Simulation summary

HSE06 hybrid DFT gives Zr3Y4O12 (P1) a cell volume per atom of 13.0 Å3/atom.